Calculated properties

PBE gives Ni2InSn (Fm-3m) (+2% biaxial strain in the (001) plane, other dimensions held) a density of states within about 0.2 eV of the Fermi level of 0.368 states/eV per atom, a mean Fermi velocity of 7.203 10⁵ m/s, an energy relative to the unstrained cell of 7.508 meV/atom and a mean in-plane stress, positive in tension of 4.332 GPa.
PBEsol gives MAX-phase Ti$_{2}$AlN (-2% biaxial strain in the (0001) plane) a density of states within about 0.2 eV of the Fermi level of 0.446 states/eV per atom, an energy relative to the unstrained cell of 12.03 meV/atom and a mean in-plane stress, positive in tension of -7.684 GPa.
PBEsol predicts that HfV (P$\bar{6}$m2) (at 5 GPa) has a density of states within about 0.2 eV of the Fermi level of 1.410 states/eV per atom, a mean Fermi velocity of 2.404 10⁵ m/s, a spin polarisation near the Fermi level of 38.26 % and a largest spin moment on one atom of 0.842 μB.
PBEsol predicts that Pt$_{2}$Pd$_{3}$Ge$_{2}$Sn$_{3}$ (P3m1) has a density of states within about 0.2 eV of the Fermi level of 0.481 states/eV per atom.